Computed values

Within ωB97M-V//ωB97X-D3(BJ), the gas-phase dissociative electron attachment e⁻ + SiPh(OMe)3 → Si(OMe)3⁻ + Ph (remark: not checked against measurements) is found to have a thermochemical reaction threshold ΔE(0 K) of 3.15 eV.

Si-Si bond hydrolysis (Si cluster model: SiH(SiH3)2-SiH3, assisting base: ethylenediamine, solvent: water) (extra explicit waters: 3, etchant: 1 M, mechanism: associative) was studied in LC-ωPBE-D3(BJ)/SMD//B3LYP-D4 (remark: this method missed its lab check), where its Gibbs energy of activation at 25 °C taken as the largest increase from the reactants or any preceding minimum equals 87.6 kJ mol⁻¹ and its log10(k_Eyring/s⁻¹) per bond at 25 °C with 1 mol/L etchant equals -2.5.